Calculated properties

| formula | space group | case | functional | remark | result |
|---|---|---|---|---|---|
| seventh transition state in the aqueous cleavage of the Si-N bond of Si(NHSiH3)2F-NHSiH3 (a cluster model of silicon nitride) by water (helped by H3PO4) | - | 3 further explicit waters, etchant at 1 mol/L, associative path; at this point: Si-N breaks | B3LYP-D4/C-PCM | - | distance between the central Si and the leaving N 2.698 Å; modulus of the imaginary frequency ωi 69 cm⁻¹ |
| amorphous indium gallium oxide with an atomic In:Ga ratio of 1:5 | - | In atom (bonded to 5 O and 1 H; to 6 O without the defect; 2.07 Å from the defect) at an O vacancy holding one H (charge +1; as H on metal; the missing O was bonded to 1 In and 2 Ga; nearest metals Ga at 1.6 Å, In at 2.3 Å, Ga at 2.7 Å, Ga at 2.9 Å and Ga at 3.2 Å) | DFT (r2SCAN) | such values missed their lab check, which had only other elements; a learned potential made the glass; includes a lasting rearrangement of the glass | C_Q(¹¹⁵In) 84 MHz; asymmetry parameter of the nuclear quadrupole interaction 0.89 |
| monoclinic HfO2 | P21/c | C on O's site next to Sn on Hf's site, on the O site with 4 Hf neighbours at a mean 2.20 Å, net spin 2 μB at charge 0 and 1 μB at charge -1, in a metastable form at charge 0 | hybrid DFT (HSE06) | one charge is never the lowest (negative U); such values missed their lab check | ΔE_rel at q = 0, initial geometry q = -1 0.98 eV; Huang–Rhys factor on the q = 0 potential energy surface, starting from the q = -1 structure 27; effective vibrational energy ħΩ of the charge 0 state along the 0/-1 configuration coordinate 29 meV; ΔE_rel at q = -1, initial geometry q = 0 1.01 eV; Huang–Rhys factor on the q = -1 potential energy surface, starting from the q = 0 structure 27; effective vibrational energy ħΩ of the charge -1 state along the 0/-1 configuration coordinate 31 meV |
| hydrogen interstitial (H_i) in amorphous In-Sn oxide with In:Sn = 5:1 | - | charge -1, as a hydroxyl whose O is bonded to Sn at 2.14 Å, In at 2.20 Å, with the next O 1.88 Å from H | DFT (r2SCAN) | a learned potential made the glass; this method's wavenumbers just missed their lab check | harmonic wavenumber of the O–H stretching mode 3356 cm⁻¹; O–H bond length 0.986 Å; net atomic charge of H from Bader analysis 0.62 e |